* NbFeP (F-43m, no. 216): BLYP (remark: without LO-TO splitting) highest zone-center phonon 284 cm⁻¹
* PbTiO3 (P4mm, no. 99), (001) biaxial strain, ε = +2.4%: LDA lattice constant a 3.958 Å, lattice constant c 3.909 Å, density 8.220 g/cm³, mean distance to the nearest neighbour 2.023 Å, shortest distance from O to its first shell of neighbours 1.800 Å, longest distance from O to its first shell of neighbours 1.990 Å; vs measured: unstrained PbTiO3 (P4mm): density 7.9 g/cm³ (single crystal); unstrained PbTiO3 (tetragonal, P4mm): a = 3.905, c = 4.152 Å (298 K)
* CdNiTe2 (Cm, no. 8): PET-OMat-S (machine-learned potential) shear modulus (Hill average) 7.45 GPa, Young's modulus (Hill average) 21.19 GPa, highest zone-centre vibration of the computed cell 194.8 cm⁻¹, Poisson's ratio (Hill average) 0.421, longitudinal speed of sound in a polycrystal 2.991 km/s, transverse speed of sound in a polycrystal 1.102 km/s
* Pd3Nb2S8 (Pbam), -0.75% biaxial strain in the (001) plane: PBE energy relative to the unstrained cell 0.336 meV/atom, mean in-plane stress, positive in tension -0.369 GPa